We ran r²SCAN+rVV10 on the band of the O-H stretch of OH bonded to Hf (the 2nd highest in wavenumber of 3 such; one mode per cell) at the reacting site after the step O-Hf(C5H5)(OH)2* + H2O → O-Hf(OH)3* + CpH (earlier: HfCp(NMe2)3 binds at O-H and loses NMe2 as HNMe2, then H2O replaces the grafted group's NMe2 with OH, releasing HNMe2 (twice)) on α-cristobalite SiO$_2$(101) surface with 4.9 single silanol groups per nm² (1.6 nm² cell) (remark: such values missed their lab check in r2SCAN+rVV10; the product may have lower forms) and found that its vibrational frequency in the harmonic approximation is 3868 cm^-1, its anharmonic wavenumber estimated from a Morse potential is 3683 cm^-1 and its harmonic wavenumber after deuteration (H → D) is 2817 cm^-1.
When an Al atom (bonded to 3 Cl, and to O of the surface) of intact adsorbed AlCl3 on F-terminated monoclinic HfO$_2$(001) (7.6 bridging F/nm²) (coverage 0.95 per nm²) is calculated with HSE06 ΔSCF on r²SCAN+rVV10 geometries (remark: not checked against measurements; one of several forms of this termination; the surface is metastable, as it has a lower form), the Al 2p3/2 binding energy shift relative to Al bonded to 3 Cl in gas-phase AlCl$_3$ is -1.88 eV.